Calculations on a neutral vacancy on the O sublattice in rutile VO₂ [P4₂/mnm] (24-atom host supercell) with GGA-PBE yield a density of states within about 0.4 eV of the Fermi energy of 0.513 states/eV per atom, a spin polarization around the Fermi energy of 63.70 %, a cell spin magnetic moment of 8.803 Bohr magnetons and a largest local magnetic moment (spin contribution) of 1.335 Bohr magnetons.
With DFT-LDA, we obtain for a Pt dopant on an Ir site in Ir1 La1 Si3 [I4mm] (on 1 of 5 sublattice sites) (remark: doubtful: it includes the strain energy of another functional's geometry) a ΔE_sub of -0.03 eV.
Calculations on the (001) rocksalt PbTe surface [Fm-3m] (9.7 Å thick layer) with GGA-PBEsol yield an IP of 4.52 eV. In the lab, PbTe (Fm-3m) shows an ionisation energy of 5 eV (photoemission threshold).
With SevenNet-0 (machine-learned potential), we obtain for Al5Cu2Ni3 [C2/m] a Voigt–Reuss–Hill shear modulus of 37.44 GPa, an E_VRH of 102.1 GPa, a highest Γ-point phonon frequency of the simulation cell of 343.9 cm^-1, an alloy formation enthalpy from the C2/m parent compounds AlCu and AlNi of -21.71 meV per atom, a Poisson's ratio (Hill) of 0.363 and an isotropic aggregate V_P of 5.636 km/s.
With GGA-PBE, we obtain for a neutral vacancy on the Ta sublattice in N1 Ru1 Ta1 [P4/nmm] (vs. pure elements, 24 atoms/cell) a formation energy of 1.01 eV.
Calculations on a neutral Li interstitial defect in H6 La1 O6 Y1 [P-6] (28-atom host supercell) with GGA-PBEsol yield a calculated maximum bandgap in the neighbourhood of the Fermi energy of 2.760 eV and a calculated ε(lowest unoccupied) − ε(highest occupied) of 0.242 eV.
With GGA-PBE, we obtain for a Pb dopant on a Ga site in ordered Ga₀.₅Al₀.₅P₀.₅Sb₀.₅ [R3m] (on 1 of 7 sublattice sites) a density of states within about 0.4 eV of the Fermi energy of 0.155 states/eV per atom.
With PBE+D3(BJ), we obtain for a N dopant on an O site (next to 3 Sn) in Hf1 O4 Sn1 [P-3m1] (on 1 of 16 sublattice sites) a cell spin magnetic moment of 0.999 Bohr magnetons.
With HSE, we obtain for the (010) O2 Si1 surface [Pna2₁] (10.6 Å thick layer) an electron affinity χ of 3.74 eV. Experiment gives O2 Si1 (amorphous) an electron affinity of 0.9 eV (298 K).
With r²SCAN, we obtain for the (100) surface of RuB2 [Pmmn] (4.3 Å film) an average nearest-neighbor distance ⟨d_NN⟩ of 1.864 angstrom, a film thickness measured between the outermost atomic centers of 2.690 angstrom and a min. internuclear distance of 1.711 angstrom.
With r²SCAN+D3(BJ), we obtain for a (100) film of Hf2 Pd1 (approximately 8 Å thick, with Hg on the outermost Pd sites) a WF of 3.43 eV.
With r²SCAN, we obtain for In4Ga4As3P5 [Amm2] a ΔH_f of -0.42 eV/atom.